Calculated properties

Q: What does r2SCAN+SOC give for BaCu4SeS2 (P4/mmm)?
A: The valence-band spin-splitting energy is 0.00 meV, the spin-splitting parameter α of the valence band is 0.00 eV Å, the conduction-electron spin splitting is 0.00 meV and the spin-splitting coefficient α_CB is 0.00 eV Å.

Q: What does r2SCAN+rVV10 give for Ra2NH (P-3m1)?
A: The E(VB) − E(VB−1) is 0.20 eV.

Task: estimate the DFT-r2SCAN result for CaMnP2 (P4/nmm).
Answer: closest Mn–P contact distance 2.40 Å, shortest P–P distance 2.69 Å and closest Ca–P contact distance 2.95 Å

Task: estimate the DFT-r2SCAN result for Ca2Ag3AsO6 (C2/m).
Answer: elastic constant C44 9.5 GPa, elastic constant C55 14.1 GPa, elastic constant C66 41.2 GPa, elastic constant C15 -1.1 GPa, elastic constant C25 -0.9 GPa and elastic constant C35 -9.5 GPa